Calculated properties

With PBEsol on HSE06 geometries, we obtain for a S atom occupying an O lattice site in bixbyite indium(III) oxide in Ia-3 (charge +3, spin 1/2, about C1 symmetry, nucleus: In with 6 O at 2.11 to 2.22 Å, 4.84 Å from the atom with the most spin) (remark: this charge is never the stable one; the isotropic part lacks core polarization) a ¹¹⁵In isotropic hyperfine constant of -52.6 MHz and a ¹¹⁵In anisotropic HF coupling A_aniso (A∥ = A_iso + 2A_aniso) of 3.17 MHz.

With r2SCAN on HSE06 geometries, we obtain for a native Ga interstitial in IGZO (InGaZnO4) in P2/m (Ga and Zn ordered in rows, charge +2, spin 1/2, about Cs symmetry, nucleus: In with 4 O at 2.07 to 2.12 Å, 2 Ga at 2.47 to 2.92 Å and 2 Zn at 2.89 Å, part of the defect and with the most spin) (remark: this charge is never the stable one; the isotropic part lacks core polarization) a ¹¹⁵In isotropic hyperfine constant of 3298 MHz and a ¹¹⁵In anisotropic HF coupling A_aniso (A∥ = A_iso + 2A_aniso) of 69.2 MHz.

Calculations on a defect pair of a substitutional Ga atom and a substitutional In atom in silicon (Si) (charge -1, spin 1/2, about C3v symmetry, nucleus: In with 3 Si at 2.52 Å and 1 Ga at 2.68 Å, part of the defect, 2.68 Å from the atom with the most spin) with r2SCAN on HSE06 geometries (remark: the isotropic part lacks core polarization; in a test radical the isotropic part was over 25% off the all-electron value) yield a ¹¹⁵In isotropic hyperfine constant of 39.4 MHz and a ¹¹⁵In anisotropic HF coupling A_aniso (A∥ = A_iso + 2A_aniso) of 128 MHz.

Calculations on a native In interstitial in indium(III) phosphide (InP) (charge +2, spin 1/2, about Td symmetry, nucleus: In with 4 P at 2.62 Å and 6 In at 3.14 Å, part of the defect and with the most spin) with HSE06 (remark: the isotropic part lacks core polarization) yield a ¹¹⁵In isotropic hyperfine constant of 6933 MHz and a ¹¹⁵In anisotropic HF coupling A_aniso (A∥ = A_iso + 2A_aniso) of 0.00 MHz.

Calculations on a defect pair of an In atom occupying a Hf lattice site and a vacancy on the O sublattice in m-hafnia (charge -2, spin 1/2, on the O site with 3 Hf at a mean 2.08 Å, about C1 symmetry, nucleus: In with 3 O at 2.17 to 2.36 Å, part of the defect, 3.06 Å from the atom with the most spin) with PBEsol on HSE06 geometries (remark: the isotropic part lacks core polarization) yield a ¹¹⁵In isotropic hyperfine constant of -168 MHz and a ¹¹⁵In anisotropic HF coupling A_aniso (A∥ = A_iso + 2A_aniso) of 16.4 MHz.